BEEF-vdW run on FeSi-type RuGe, [111] axis strained uniaxially by -1% finished: E(ε) − E(0) = 1.321 meV atom⁻¹, longitudinal stress in uniaxial tension (+) or compression (−) = -2.759 GPa
r2SCAN+D3(BJ)-ATM run on Y-Ag-Al compound Y₄AgAl₃ [I4/mmm] finished: V/N = 23.4 Å^3/atom
HSE06 hybrid DFT run on In-Pt compound In₃Pt₂ [C2/m] finished: V/N = 20.1 Å^3/atom
PET-OMat-S (machine-learned potential) run on LaInSe₂ (lanthanum indium selenide) [R-3m] (remark: without LO-TO splitting) finished: highest Γ-point phonon frequency = 149 cm⁻¹